DFT results

When Sr on Y's site in YAG (Y3Al5O12) in Ia-3d is calculated with DFT (r2SCAN) (remark: this charge state isn't settled), the distance from the Sr atom to its nearest neighbour, O (charge +3) is 2.38 Å and the displacement of the Sr atom from the lattice site (charge +3) is 0.09 Å.